r²SCAN+rVV10 predicts that RuCp2 adsorbed on hydroxylated anatase TiO2(001), with 4.7 terminal OH per nm² (non-dissociative adsorption, θ = 0.78 nm⁻²) (remark: the real surface's reconstruction is left out) has a net charge of the adsorbed species by Bader partitioning of 0.10 e and a shift in the local vacuum level above the surface upon adsorption of -0.54 eV.
harmonic transition-state theory on r²SCAN+rVV10//rev-vdW-DF2 gives the IrCl3 + Si → IrCl2 + SiCl reaction with all species adsorbed on Ir(111) (remark: the same calculation in rev-vdW-DF2 missed its lab check on barriers; a bond is so stretched that an adsorbate may be little more than its pieces; the barrier may be too low, as DFT didn't follow the whole path) a log10 of the backward rate constant in site⁻¹ s⁻¹ at 300 °C and unit coverages of 3.5.
r²SCAN with semicore states predicts that the 108 O atoms in non-crystalline In-Ga oxide of metal composition In:Ga = 2:1 (quenched sample no. 1, free of defects) (remark: such values missed their lab check; a learned potential made the glass) has an average absolute nuclear quadrupole coupling constant C_Q of ¹⁷O across all sites of 3.90 MHz, a ¹⁷O QCC C_Q (mean magnitude over the 60 oxygen atoms coordinated to 3 metal centers) of 4.90 MHz and a ¹⁷O QCC C_Q (mean magnitude over the 48 oxygen atoms coordinated to 4 metal centers) of 2.64 MHz.
PBEsol gives the Σ17 (223)[1-10] symmetric tilt grain boundary in fluorite NiSi2 (remark: not checked against measurements; a lower structure may exist; may depend on the cell's size) a work of separation of the interface of 1.92 J/m^2.
r²SCAN predicts that Ru in P6_3/mmc, No. 194 (equitriaxial tensile stress state) (remark: past the first instability in r2SCAN) has a d(Ru–Ru) of the most stretched bond at a mean linear strain of 10% of 2.996 Å, a d(Ru–Ru) of the most stretched bond at a mean linear strain of 12% of 3.058 Å, a d(Ru–Ru) of the most stretched bond at a mean linear strain of 14% of 3.125 Å, a d(Ru–Ru) of the most stretched bond at a mean linear strain of 16% of 3.190 Å and a d(Ru–Ru) of the most stretched bond at a mean linear strain of 18% of 3.262 Å.
optB88-vdW//rev-vdW-DF2 predicts that N,N'-dimethylacetamidinate adsorbates on the Al/Ni-terminated NiAl(110) surface (0.94 nm² cell, Me-amd: N,N'-dimethylacetamidinate) (remark: not checked against measurements; the surface itself rearranges; a forced packing, past saturation) has a mean energy of formation per adspecies at a surface density of 5.3 nm⁻², relative to CH4(g), NH3(g) and H2(g) of 4.79 eV.
PBE0-D3(BJ)//ωB97X-D3(BJ) predicts that the gas-phase dissociative ionization e⁻ + GaMe3(NMe3) → GaMe2(NMe3)⁺ + CH3 + 2 e⁻ (remark: not checked against measurements) has an E_th (thermochemical, 0 K) of 7.94 eV.
r²SCAN predicts that a Zn atom (neighbours O at 1.97, 1.98 and 1.98 Å; nearest metal Zn at 2.79 Å; 1.88 Å from the defect) at an O vacancy (charge +1; the missing O was bonded to 4 Zn; nearest metals Zn at 1.9 Å, Zn at 1.9 Å, Zn at 2.0 Å, Zn at 2.1 Å and Zn at 3.5 Å) in non-crystalline In-Zn oxide of metal composition In:Zn = 1:5 (remark: a learned potential made the glass; it may ionize in a larger cell; this form is never the stable one in HSE06) has a s-orbital spin population in the atom's PAW sphere of 0.038 electrons, a l = 1 projected spin population in the atom's PAW augmentation sphere of 0.033 electrons and a d contribution to the atomic spin moment inside the PAW sphere of 0.005 electrons.
optB88-vdW//rev-vdW-DF2 predicts that SiHCl2* on Si-terminated TaSi2(10-12) (remark: the same calculation in rev-vdW-DF2 missed its lab check; some starts fell apart, so it may be short-lived) has a formation energy taking HCl(g), SiH4(g) and H2(g) as reference states of -2.48 eV.
r²SCAN+rVV10 predicts that the reaction GeH4 → GeH3* + H* on Si0.5Ge0.5(100)-(2×1) with the dangling bond of each dimer atom saturated by one Cl (1.22 nm² supercell) (remark: one random arrangement of the alloy) has an interatomic distance across the newly formed Ge–Si bond in the relaxed product of 2.40 Å and an interatomic distance across the newly formed H–Ge bond in the relaxed product of 1.56 Å.
PBE0-D3(BJ) gives the gas-phase reaction Ir(C5Me5)(chd) → Ir(C5Me5) + chd (chd: 1,3-cyclohexadiene) a smallest Ir-C interatomic distance to the leaving ligand in the reactant of 2.109 Å, a d_max(Ir-C) to the leaving ligand in the reactant of 2.123 Å, a total Wiberg-Mayer bond order to the leaving ligand of 1.92, a net Bader charge on the leaving group in the reactant of -0.36 e and an electronic bond dissociation energy without fragment relaxation of 704 kJ/mol.
PBE0-D3(BJ)//ωB97X-D3(BJ) gives the gas-phase ion-pair formation e⁻ + HNMe2 → NMe2⁺ + H⁻ + e⁻ (parent molecule: dimethylamine) (remark: not checked against measurements; a ground state's spin is unsure; the ion is taken intact, though it has a lower isomer) an E_th (thermochemical, 0 K) of 11.88 eV.